Computed values

FeCu (P4/mmm) / SevenNet-l3i5 (machine-learned potential) (remark: doubtful: the cell and its end members may not have kept one structure) / energy of mixing from Cu and Fe in the Fm-3m structure 114.2 meV/atom